Simulation summary

## AlTe4Zn2 (space group P-42m)
r2SCAN+rVV10 results
plasma frequency ωp: 2.73 eV
√⟨v_F²⟩: 3.31 ×10⁵ m/s
ρ0λ product: 24.6 ×10⁻¹⁶ Ω m²
smallest intraband plasma frequency: 2.51 eV
maximum plasma energy ħω_p: 3.11 eV
resistivity–mean free path product along the best axis: 18.7 ×10⁻¹⁶ Ω m²

## C5H5NO3S (space group P2_1/c)
r2SCAN+rVV10 results
electron effective mass me* at 6° from a: 1.1 m_e
effective electron mass at 6° to the ab-plane normal: 3.0 m_e

## AlHg2KS4 (space group I222)
r2SCAN+rVV10 results
mean Bader basin volume V_Bader of K: 21.4 Å3
mean Bader basin volume V_Bader of Hg: 24.8 Å3
mean Bader basin volume V_Bader of Al: 5.2 Å3
mean Bader basin volume V_Bader of S: 31.2 Å3

## KNa2BO3 (space group Pmmn)
DFT-r2SCAN results
mh* along a: 1.9 m_e
effective mass of holes in the c direction: 2.1 m_e
hole effective mass along the b axis: 11 m_e

## CsMo2O8Rh (space group P-3m1)
r2SCAN shifted to the HSE06 gap results
refractive index for 589 nm light polarised normal to the c axis: 2.12
refractive index along the c axis at 589 nm: 1.99

## Eu2O6TaY (space group P2_1/c)
DFT-r2SCAN results
per-atom electron population of the occupied Ta(5d) states: 2.4
mean energy of the filled tantalum 5d states measured from the valence band edge: -7.02 eV
per-atom electron population of the occupied O(2p) states: 4.9
mean energy of the filled oxygen 2p states measured from the valence band edge: -5.57 eV

## Fe2MgO5 (space group Cmcm)
r2SCAN+U results
splitting between the top valence band and the next same-spin band: 0.00 eV

## BiO4Yb (space group P2/c)
DFT-r2SCAN results
per-atom electron population of the occupied Bi(6p) states: 1.1
mean energy of the filled bismuth 6p states measured from the valence band edge: -4.22 eV
per-atom electron population of the occupied O(2p) states: 4.9
mean energy of the filled oxygen 2p states measured from the valence band edge: -2.35 eV

## Cl4Cs2I2Ta (space group I4/mmm)
DFT-HSE06 results
calculated bandgap energy: 0.97 eV

## AsNiSnSr (space group Cmcm)
DFT-r2SCAN results
size of the Ni NMR quadrupolar coupling CQ: 5.03 MHz
maximum nickel nuclear quadrupole resonance (NQR) frequency: 2.59 MHz
Vzz at the Sn nucleus: -14.2 ×10²¹ V/m²
asymmetry parameter of the electric field gradient at Sn: 0.17
Vzz at the As nucleus: 22.6 ×10²¹ V/m²
asymmetry parameter of the electric field gradient at As: 0.58

## O8SrV3 (space group C2/m)
r2SCAN+U results
bulk modulus B: 60 GPa

## AgPt2Se3 (space group P-3m1)
DFT-r2SCAN results
calculated bandgap energy: 0.29 eV

## I4MnSn (space group C2/m)
r2SCAN+U+rVV10 shifted to the HSE06 gap results
n(0): 2.43
ε∞: 5.91
index of refraction n for 589 nm light: 2.64
Δn(λ → ∞): 0.154
birefringence at 589 nm: 0.217
direct absorption onset at α = 1 μm⁻¹: 2.87 eV

## BaFe2P4 (space group I4/mmm)
DFT-r2SCAN results
mean Bader basin volume V_Bader of Ba: 23.7 Å3
mean Bader basin volume V_Bader of Fe: 12.5 Å3
mean Bader basin volume V_Bader of P: 19.0 Å3

## GeMnRh (space group Pnma)
DFT-r2SCAN results
Vzz at the Ge nucleus: 7.08 ×10²¹ V/m²
asymmetry parameter of the electric field gradient at Ge: 0.35
size of the Ge NMR quadrupolar coupling CQ: 33.6 MHz
maximum germanium nuclear quadrupole resonance (NQR) frequency: 5.54 MHz

## Au3Ba4Mg (space group Pmm2)
DFT-r2SCAN results
volume per atom: 36.1 A^3/atom